Calculated properties

Compound, Space group, Method, Remark, ΔEf [eV/atom]
tetragonal Zr2AuAg, P4/mmm, r2SCAN+SOC, doubtful: it includes the strain energy of another functional's geometry, -0.28
orthorhombic Ta4Ga2C, Pbam, HSE06, doubtful: it includes the strain energy of another functional's geometry, -0.44
YScSb, P4/nmm, PBEsol, -, -0.94
Cd2CoAs2O8, P-1, r2SCAN, doubtful: it includes the strain energy of another functional's geometry, -1.39